According to rev-vdW-DF2, rhodium (100) substrate carrying an adsorbed layer of atomic silicon (surface cell area 1.16 nm²) has an E_form per adsorbate (mean, 0.9 nm⁻², reference states SiH4(g), H2(g)) of -2.27 eV, an E_form per adsorbate (mean, 2.6 nm⁻², reference states SiH4(g), H2(g)) of -2.26 eV, an E_form per adsorbate (mean, 5.2 nm⁻², reference states SiH4(g), H2(g)) of -2.19 eV, an E_form per adsorbate (mean, 7.7 nm⁻², reference states SiH4(g), H2(g)) of -1.98 eV, an E_form per adsorbate (mean, 13.8 nm⁻², reference states SiH4(g), H2(g)) of -1.35 eV and an E_form per adsorbate (mean, 17.2 nm⁻², reference states SiH4(g), H2(g)) of -1.14 eV.
At the RPBE//rev-vdW-DF2 level, adsorbed CH3O on Al/Cu-terminated η2-CuAl(001), axes b < c < a (surface cell area 1.23 nm²) (remark: not checked against measurements) shows an average formation energy ΔE_form per adsorbed species at 0.8 adsorbates/nm², with gaseous CH4, H2O and H2 as references of 0.24 eV.
At the r2SCAN+rVV10//rev-vdW-DF2 level, CH3C/Ir(100) (surface cell area 1.19 nm²) (remark: a forced packing, past saturation) shows an E_form per adsorbate (mean, 10.9 nm⁻², reference states CH4(g), H2(g)) of 1.66 eV.
At the RPBE//rev-vdW-DF2 level, an adlayer of acac on Al/Cu-terminated θ-CuAl2(101) (1.88 nm² cell, acac: acetylacetonate) (remark: not checked against measurements; the surface itself rearranges) shows an average formation energy ΔE_form per adsorbed species at 4.3 adsorbates/nm², with gaseous CH4, H2O and H2 as references of 6.46 eV.
At the RPBE//rev-vdW-DF2 level, C2H5 adlayer on Al-terminated D0_23 ZrAl3(110) (surface cell area 1.47 nm²) (remark: not checked against measurements; the surface itself rearranges) shows an E_form per adsorbate (mean, 8.2 nm⁻², reference states CH4(g), H2(g)) of 2.28 eV.
According to rev-vdW-DF2, an adlayer of EtCp on Al-terminated NiAl(100) (surface cell area 1.49 nm²) (remark: not checked against measurements) has an E_form per adsorbate (mean, 0.7 nm⁻², reference states CH4(g), H2(g)) of 4.66 eV, an E_form per adsorbate (mean, 1.3 nm⁻², reference states CH4(g), H2(g)) of 4.68 eV, an E_form per adsorbate (mean, 2.0 nm⁻², reference states CH4(g), H2(g)) of 4.73 eV, an E_form per adsorbate (mean, 2.7 nm⁻², reference states CH4(g), H2(g)) of 4.87 eV, an E_form per adsorbate (mean, 3.3 nm⁻², reference states CH4(g), H2(g)) of 5.43 eV and an E_form per adsorbate (mean, 4.0 nm⁻², reference states CH4(g), H2(g)) of 5.80 eV.